DFT results

With PBEsol, we obtain for orthorhombic Al2NP in Pmn2_1, #31 (+2% biaxial strain in (001), no Poisson relaxation) a strain energy E_s of 11.19 meV per atom and a direction-averaged in-plane stress σ_ip (positive for tension) of 5.971 GPa. Calculations on CrB3 in R-3m with PBEsol (remark: without LO-TO splitting) yield a maximum zone-center phonon frequency (no LO-TO splitting) of 1006 cm⁻¹. Calculations on trigonal Zn5CdSe2Te4 in P3m1, #156 with Stillinger-Weber (force field) yield a single-crystal elastic constant C44 of 24.03 GPa, an isotropic Poisson ratio (VRH) of 0.313, a polycrystalline longitudinal sound velocity of 4.084 km s⁻¹, a v_t (polycrystal) of 2.132 km s⁻¹ and a Debye temperature Θ_D from the average sound velocity of 235.9 K. Calculations on rhombohedral YCsTe2 in R3m, #160 (in the unit cell of CsBiTe2) with HSE06 yield a calculated direct gap E_g,dir of 2.722 eV. With vdW-DF-cx, we obtain for tetragonal ordered Mg0.5Zn0.5S in I-42d, #122 (ε_[110] = +3%, uniaxial) a calculated bandgap of 2.65 eV. With optB86b-vdW, we obtain for tetragonal Mo4CoNb3 in P4/mmm, #123 a N(E) within ~0.2 eV of E_F of 0.918 states/eV per atom, a degree of spin polarisation around E_F of -12.79 % and a max. atomic spin moment m_s of 1.144 μB. Calculations on Tl3SbSe3 in R3m with TPSSh yield a calculated direct gap E_g,dir of 1.387 eV. With HISS, we obtain for trigonal InCaSiH in P3m1, #156 (in the unit cell of CaInGeH) (remark: without LO-TO splitting) a maximum zone-center phonon frequency (no LO-TO splitting) of 1184 cm⁻¹. Calculations on Cs2GeCl2I2 in I4/mmm with LDA yield an effective mass of electrons of 0.28 mₑ. Calculations on cubic copper monoxide in Fm-3m, #225 with PBEsol+DMFT yield a highest long-lived on-site d-electron moment in the paramagnetic (PM) phase of 0.921 μB and a maximum short-time (τ = 0) d-shell moment of 0.962 μB. Calculations on rhombohedral CdPb4STe4 in R-3m, #166 with LDA (remark: without LO-TO splitting) yield a maximum zone-center phonon frequency (no LO-TO splitting) of 189 cm⁻¹. With DSH+SOC, we obtain for monoclinic ZnMgCs2STe2 in Cm, #8 a calculated direct gap E_g,dir of 3.638 eV. With PBEsol, we obtain for monoclinic VTaMo2C2 in Cm, #8 a formation enthalpy of -0.30 eV/atom. With WC, we obtain for tetragonal CuMoTi2 in P4/mmm, #123 (in the unit cell of Ti2MoAl) a N(E) within ~0.2 eV of E_F of 1.000 states/eV per atom and an average electron speed at the Fermi level of 3.134 10⁵ m/s. Calculations on monoclinic ordered Sr0.5Ca1.5SnO4 in Pm, #6 with r2SCAN+rVV10 yield a formation enthalpy of -2.77 eV/atom. With HSE06, we obtain for rhombohedral GaSc2C in R3m, #160 a min. optical phonon freq. at Γ (imag. as negative) of 89.69 cm⁻¹. Calculations on WPdNi2Ge2 in P4mm with SevenNet-0 (machine-learned potential) yield a single-crystal elastic constant C11 of 169.8 GPa, a single-crystal elastic constant C12 of 176.1 GPa, a single-crystal elastic constant C13 of 143.8 GPa, a single-crystal elastic constant C33 of 253.7 GPa and a single-crystal elastic constant C44 of -70.76 GPa. With PBEsol, we obtain for orthorhombic AuFr4Br3 in Cmmm, #65 an average volume per atom of 48.6 A^3/atom. Calculations on monoclinic WMoVS4 in Cm, #8 with MACE-MPA-0 (machine-learned potential) (remark: not the ground state) yield a shear modulus (VRH average) of 68.64 GPa, an E_VRH of 167.6 GPa, a maximum zone-centre vibrational frequency of the computational cell of 370.0 cm⁻¹, an E_mix (ref. VMo2S4 and VW2S4, both C2/m) of 2.454 meV per atom, an isotropic Poisson ratio (VRH) of 0.221 and a polycrystalline longitudinal sound velocity of 5.300 km s⁻¹. With PBEsol, we obtain for tetragonal InAuAg2 in P4/mmm, #123 a min. optical phonon freq. at Γ (imag. as negative) of 74.76 cm⁻¹. With HSE06, we obtain for Ca2AlVO6 in Fm-3m a calculated direct gap E_g,dir of 2.632 eV. Calculations on orthorhombic CdCa2O3 in Immm, #71 with WC yield an average volume per atom of 14.2 A^3/atom. With TASK, we obtain for hexagonal ScHf2N in P6_3/mmc, #194 (ε_[11-20] = -2.4%, uniaxial) a N(E) within ~0.2 eV of E_F of 0.649 states/eV per atom. Calculations on monoclinic ScYLa2O8 in Cm, #8 with PBEsol yield a polycrystalline longitudinal sound velocity of 6.170 km s⁻¹, a v_t (polycrystal) of 3.079 km s⁻¹ and a Debye temperature Θ_D from the average sound velocity of 434.2 K. Calculations on rhombohedral ordered PbSnSe0.5Te1.5 in R3m, #160 ((0001) biaxial strain, ε = -0.5%) with HSE06 yield a lattice parameter a of 4.460 Å, a c lattice constant of 44.59 Å, a density ρ of 7.221 g/cc, a mean NN distance of 3.092 Å, a shortest bond length from Se to its first coordination sphere of 2.964 Å and a distance from Se to its farthest first-shell neighbor of 3.212 Å. Calculations on orthorhombic CoTiTa in Ima2, #46 with WC (remark: doubtful: it includes the strain energy of another functional's geometry) yield an E_mix (ref. Ta2Co and Ti2Co, both I4/mcm) of 12.77 meV per atom. Calculations on orthorhombic CuAuZr4 in Cmmm, #65 with optPBE-vdW yield a N(E) within ~0.2 eV of E_F of 0.649 states/eV per atom. With r2SCAN+rVV10, we obtain for ilmenite-type CaPbO3 in R-3 a calculated direct gap E_g,dir of 2.236 eV. Calculations on YNi3Ga2 in Cmmm with r2SCAN yield an electron-phonon interaction constant lambda of 0.403 and an electron mean free path (EMFP) at 300 K of 6.012 nm. Calculations on 2H delafossite silver aluminium oxide ([11-20]–[0001] shear strain: +3.38%) with PET-OMat-S (machine-learned potential) yield a strain energy E_s of 0.915 meV per atom and a shear stress component of 0.779 GPa. Calculations on MnFeIr6Al4 in C2/m with PBEsol yield an average volume per atom of 13.4 A^3/atom. With PET-MAD-S 1.6+D3(BJ) (machine-learned potential), we obtain for chalcopyrite magnesium germanium diarsenide (2 GPa) a min. optical phonon freq. at Γ (imag. as negative) of 73.19 cm⁻¹.